Simulation summary

- Na3LiO2 [Pn-3m]: LDA (remark: doubtful: the cell and its end members may not have kept one structure) energy of mixing from Na2O and Li2O in the Fm-3m structure 98.48 meV/atom